Calculated properties

| crystal | case | functional | remark | p-orbital spin population in the atom's PAW sphere [electrons] |
|---|---|---|---|---|
| monoclinic HfO₂ | vacancy–W complex (V_{Hf}–W_{Hf}), charge -1, spin 1/2, about C1 symmetry, nucleus: O with 3 Hf at 2.05 to 2.15 Å, 2.57 Å from the atom with the most spin | HSE06 hybrid DFT | this charge is never the stable one | 0.056 |